Computed values

At the harmonic transition-state theory on optB88-vdW//rev-vdW-DF2 level, the elementary step IrF₆* → IrF₅* + F* on the Si-precovered (7.6 per nm²) Si-terminated IrSi(011) surface, axes b < a < c (in-plane cell area 1.57 nm²) (remark: the same calculation in rev-vdW-DF2 missed its lab check on clean surfaces' barriers; the surface itself rearranges; may be too fast, as any rise to the separated fragments isn't counted; further bonds break past the saddle) shows a log10 of the reaction probability per incident gas molecule at 300 °C of 0.0.